TiP4O12 (C2/c) by r²SCAN shifted to the HSE06 gap => refractive index for 589 nm light polarised parallel to the a-axis 1.69, index of refraction along b at a wavelength of 589 nm 1.74, refractive index along the c axis at 589 nm 1.82
Ba2Pt4Sn3Ge (P-4m2, #115) by r2SCAN => calculated bandgap 0.00 eV